Crystal  System  Functional  Remark  Binding energy E<sub>b</sub> of the hafnium 4f7/2 level with respect to the vacuum level of the surface without adsorbates (calibrated to one measured line) [eV]
hydroxylated monoclinic HfO2(001), with 7.6 bridging OH per nm²  surface Hf atom (bonded to 6 O, and to Cl of the adsorbate; 1.1 Å below the adsorbate-free surface's top heavy atom) beside reacted HCl (split into Cl (on Hf) and H (on O)), coverage 0.95 per nm²  r2SCAN ΔSCF on r2SCAN+rVV10 geometries  its lab check passed, but had no case like this; its calibration, in a metal, may not carry over; other products may be lower; less sure for a transition metal in a compound  21.83